Mo₃CrN₄ (space group P-3m1), aluminum atom occupying a chromium lattice site (Al(Cr)), substituted fraction x = 1/4 by DFT (PBEsol) → ΔE_sub -0.44 eV
TiSiC₂ (space group P3m1), arsenic atom occupying a carbon lattice site (As(C)) (next to 1 Si and 3 Ti), 1 in every 16, with -1.5% equibiaxial strain parallel to (0001) in the ordered crystal's frame by SevenNet-l3i5 (machine-learned potential) → ΔE_sub 1.44 eV
rhombohedral BiAlO₃ (space group R3c), lead atom occupying a bismuth lattice site (Pb(Bi)), substituted fraction x = 1/8 by DFT (PBEsol) → ΔE_sub 1.36 eV
ordered In₀.₂₅Ga₀.₇₅S (space group P3m1), arsenic atom occupying a sulfur lattice site (As(S)) (site 2 of 4), substituted fraction x = 1/16 by PET-OMat-S+D3(BJ) (machine-learned potential) → ΔE_sub 1.80 eV
ZnTe (space group F-43m), Sb substituting for Te, 1 in 16 by DFT (PBEsol) → ΔE_sub 1.39 eV
ordered Hf₀.₂Zr₀.₈N (space group I4/m), oxygen atom occupying a nitrogen lattice site (O(N)) (next to 2 Hf and 4 Zr), substituted fraction x = 1/20 by MACE-MPA-0 (machine-learned potential) → ΔE_sub -1.45 eV
rock salt cesium chloride, barium atom occupying a cesium lattice site (Ba(Cs)), substituted fraction x = 1/16 by DFT (PBEsol) → ΔE_sub 0.66 eV
HfZrO4 (space group Pc), Ti substituting for Zr, 1 in 4 by MACE-MPA-0 (machine-learned potential) → ΔE_sub 1.33 eV